Task: estimate the DFT-HSE06 result for a Li interstitial defect (Li_i) in a-Sc0.4O0.6 (remark: this method failed its lab check; a learned potential made the glass; the carrier often lies away from the defect).
Answer: standard deviation of the (+1/0) trap level above EV among sites 0.07 eV

Q: What does r2SCAN+rVV10 give for a-Si0.5B0.22Y0.18Al0.1O1.75 (remark: a learned potential made the glass)?
A: The electronic dielectric constant is 2.52 and the relative permittivity εr (static) is 7.00.